Simulation summary

* the aqueous cleavage of the Si-N bond of SiF-NH at a corner of the cage Si4(NH)6, whose other corners bear H (a cluster model of silicon nitride) by water (helped by H3PO4), 3 further explicit waters, etchant at 1 mol/L, associative path: LC-ωPBE-D3(BJ)/SMD//B3LYP-D4 (remark: this method missed its lab check) Gibbs energy of the second intermediate relative to the separated reactants (adduct, 25 °C) -33.4 kJ/mol
* aqueous cleavage of the Hf-O bond of Hf(OH)$_{3}$-OTi(OH)$_{3}$ (a cluster model of doped or mixed HfO$_{2}$) by HF, 3 further explicit waters, etchant at 1 mol/L, a path on which the metal first binds the new group: LC-ωPBE-D3(BJ)/SMD//B3LYP-D4 (remark: this method missed its lab check; includes the metal's uptake of water; the metal may hold too few waters; forms with a further bridge, which can be much lower, were left out) Gibbs energy of the second intermediate relative to the separated reactants (with the bond whole and a new group other than water on the metal, 25 °C) -83.8 kJ/mol